DFT results

With DFT-r2SCAN, we obtain for a (11-20) surface slab of Mg4PtPdGe2 (≈9-Å-thick layer) (remark: doubtful) a work function φ of 4.14 eV.

Calculations on the (110) surface of Nb2WMo6 (C2/m) (8.4 Å film) with DFT-HSE06 yield a work function φ of 3.95 eV.

Calculations on a (110) surface slab of TiRu2Ge (about 8 Å thick, with lead in place of the outermost germanium) with DFT-r2SCAN yield a work function φ of 4.11 eV.

With vdW-DF3-opt2, we obtain for the (100) surface of LaRhPdGa2 (#129) (t_film = 8.7 Å) a work function φ of 4.04 eV.

Calculations on a gallium-on-iron substitution in a sheet of Fe2NiTe2 (on 1 of 8 sublattice sites) with DFT-HSE06 (remark: doubtful) yield a work function φ of 4.17 eV.

With DFT (LDA), we obtain for a (001) surface slab of ScPdGa (≈8-Å-thick layer) a work function φ of 4.57 eV.

With vdW-DF-cx, we obtain for the (110) surface of FePt4Pd4 (#139) (t_film = 11.6 Å) a work function φ of 5.14 eV.

With DFT-PBEsol, we obtain for the (101) surface of Hf4GeSi (P4/mcc) (4.1 Å film) a work function φ of 3.76 eV.

Calculations on the (010) surface of Cu5Sb (#12) (t_film = 5.6 Å) with DFT-HSE06 yield a work function φ of 4.49 eV.

With AM05, we obtain for the (100) surface of beta-zirconium monosilicide (t_film = 9.3 Å) a work function φ of 3.48 eV.

With DFT-HSE06, we obtain for the (100) surface of Au4Ag3Sn2 (#12) (t_film = 8.7 Å) (remark: doubtful: the cells may differ in a second way, such as a distortion that only some of them made, so their differences needn't come from the stated change) a work function φ of 4.22 eV.

Calculations on the (11-20) surface of Sc4C2SbTe (#187) (t_film = 3.4 Å) with DFT-PBEsol yield a work function φ of 3.06 eV.

With DFT-PBEsol, we obtain for the (001) surface of BaIrAs2 (#63) (t_film = 6.8 Å) a work function φ of 3.39 eV.

With DFT-r2SCAN, we obtain for a (010) surface slab of TaRu (about 10 Å thick, with copper in place of the outermost ruthenium) a work function φ of 4.57 eV.

Calculations on the (100) surface of PdNi2 (Immm) (6.5 Å film) with DFT-PBEsol yield a work function φ of 4.66 eV.

With DFT-r2SCAN, we obtain for a (001) surface slab of Ni4Au2Si7 (about 8 Å thick, with platinum in place of the outermost nickel) a work function φ of 5.13 eV.

Calculations on the (110) surface of Nb5In (#123) (t_film = 7.2 Å) with r2SCAN+rVV10 yield a work function φ of 4.67 eV.

With r2SCAN+rVV10, we obtain for the (001) surface of Ni2AlP (#14) (t_film = 7.8 Å) a work function φ of 4.74 eV.

With r2SCAN+D3(BJ)-ATM, we obtain for the (010) surface of Nb2IrPdSi2 (#26) (t_film = 22.0 Å) a work function φ of 4.47 eV.

With DFT-PBEsol, we obtain for the (001) surface of Al (aluminium) (t_film = 12.0 Å) a work function φ of 4.29 eV. Experiment gives it a work function of 4.41 eV (fcc, (001) face).

Calculations on the (0001) surface of TiW3 (#166) (t_film = 4.6 Å) with DFT-HSE06 yield a work function φ of 3.57 eV.

Calculations on a (110) surface slab of Hf2NbGa (about 7 Å thick, with aluminum in place of the outermost gallium) with DFT-HSE06 yield a work function φ of 4.51 eV.

With r2SCAN+rVV10, we obtain for the (11-20) surface of Hf2PtNiSi2 (#160) (t_film = 6.3 Å) a work function φ of 4.23 eV.

Calculations on a (001) surface slab of WNiSi (ca. 10 Å thick, in the ordered crystal's own setting, outermost W sites occupied by Co) with HSEsol (remark: doubtful) yield a work function φ of 4.77 eV.